Sr2Ca4TeSe5 (C2/m) by mBEEF (remark: doubtful) → effective mass of electrons 0.42 m0
trigonal NaInGeF$_6$ (P312, no. 149) by LDA (remark: doubtful: it relaxed to a cell whose proportions differ from the given one's by over 8%) → effective mass of electrons 0.61 m0
tetragonal BaSiClF$_5$ (I4mm, no. 107) by r²SCAN → effective mass of electrons 0.57 m0
monoclinic NaTlCdTe$_2$ (C2/m, no. 12) by PBEsol → effective mass of electrons 0.26 m0
monoclinic RbPbH$_2$ (C2, no. 5) by r²SCAN+SOC → effective mass of electrons 0.39 m0
NaLiTe (F-43m) by mTASK → effective mass of electrons 0.41 m0
monoclinic Cs$_3$Bi$_3$SeS$_5$ (Cm, no. 8) by OFR2 → effective mass of electrons 0.23 m0
trigonal Cd$_2$MgSTe$_2$ (P3m1, no. 156) by PBEsol → effective mass of electrons 0.11 m0
monoclinic As$_3$PS$_6$ (Pm, no. 6) by LDA → effective mass of electrons 0.27 m0
orthorhombic ordered CsNa$_{0.5}$Li$_{0.5}$Te$_{0.5}$Se$_{0.5}$ (I2$_1$2$_1$2$_1$, no. 24) by r²SCAN+D3(BJ) → effective mass of electrons 0.27 m0
trigonal GaSc$_2$Al$_3$N$_6$ (P3m1, no. 156) by r²SCAN → effective mass of electrons 0.51 m0
rhombohedral Hg$_3$Mg$_3$ZnSe$_7$ (R3, no. 146) by SOGGA → effective mass of electrons 0.08 m0
Fr2Na3I2Br3 (C2/m) by r²SCAN → effective mass of electrons 0.33 m0
monoclinic ordered Bi$_2$Se$_{0.5}$S$_{1.5}$Te (Pm, no. 6) by r²SCAN+D3(BJ) → effective mass of electrons 0.18 m0
tetragonal Mg$_3$BN$_3$ (P4/mmm, no. 123) by MN15-L → effective mass of electrons 0.28 m0
ScCd2BiO6 (R3) by PBEsol → effective mass of electrons 0.25 m0